First-principles data

| Crystal | Symmetry | Method | Result |
|---|---|---|---|
| LaRhCu$_2$ | Pmmn, No. 59 | DFT-r2SCAN | unscreened Drude ħω_p 4.12 eV; lowest of the three principal unscreened plasma energies 3.96 eV; lowest-energy plasmon 11.64 eV; total solar absorptance of an opaque surface 42 %; luminous transmittance T$_{lum}$ for a 10 nm thin film 25 %; width of the hyperbolic region 0.00 eV |
| CaLaPtAu | F$\bar{4}$3m, No. 216 | DFT-r2SCAN | unscreened Drude ħω_p 5.18 eV; lowest-energy plasmon 10.75 eV; total solar absorptance of an opaque surface 43 %; luminous transmittance T$_{lum}$ for a 10 nm thin film 37 %; average imaginary part of the interband relative permittivity (800–2500 nm) 18 |
| TaNiAs | Pnma | DFT-r2SCAN | unscreened Drude ħω_p 2.32 eV; lowest of the three principal unscreened plasma energies 2.22 eV; lowest-energy plasmon 22.33 eV; total solar absorptance of an opaque surface 46 %; luminous transmittance T$_{lum}$ for a 10 nm thin film 25 %; width of the hyperbolic region 0.00 eV |
| Y4RuAg3 | P4/mmm | DFT-r2SCAN | unscreened Drude ħω_p 4.65 eV; lowest of the three principal unscreened plasma energies 4.47 eV; lowest-energy plasmon 11.51 eV; negative of the ratio of the real to the imaginary part of the permittivity at 633 nm 0.22; total solar absorptance of an opaque surface 41 %; luminous transmittance T$_{lum}$ for a 10 nm thin film 40 % |
| Sr$_2$Pt$_3$AuSi$_4$ | P$\bar{4}$m2, No. 115 | DFT-r2SCAN | unscreened Drude ħω_p 4.77 eV; lowest of the three principal unscreened plasma energies 2.35 eV; lowest-energy plasmon 15.57 eV; negative of the ratio of the real to the imaginary part of the permittivity at 633 nm 0.73; total solar absorptance of an opaque surface 35 %; luminous transmittance T$_{lum}$ for a 10 nm thin film 38 % |
| YGa$_3$Al$_2$ | C2/c, No. 15 | DFT-r2SCAN | unscreened Drude ħω_p 4.72 eV; lowest of the three principal unscreened plasma energies 4.17 eV; lowest-energy plasmon 14.20 eV; negative of the ratio of the real to the imaginary part of the permittivity at 633 nm 0.30; total solar absorptance of an opaque surface 31 %; luminous transmittance T$_{lum}$ for a 10 nm thin film 12 % |
| DyCo6Ge6 | #191 | DFT-r2SCAN | unscreened Drude ħω_p 2.16 eV; lowest-energy plasmon 19.13 eV; total solar absorptance of an opaque surface 47 %; luminous transmittance T$_{lum}$ for a 10 nm thin film 26 %; average imaginary part of the interband relative permittivity (800–2500 nm) 43 |
| WRh3Pt | P-1 | DFT-r2SCAN | unscreened Drude ħω_p 4.12 eV; lowest of the three principal unscreened plasma energies 3.59 eV; negative of the ratio of the real to the imaginary part of the permittivity at 633 nm 0.27; total solar absorptance of an opaque surface 28 %; luminous transmittance T$_{lum}$ for a 10 nm thin film 9 %; width of the hyperbolic region 0.00 eV |